Task: estimate the DFT (LDA) result for the (100) surface of Ga3PAsSb (Imm2) (8.1 Å film).
Answer: γ_surf 0.75 J/m2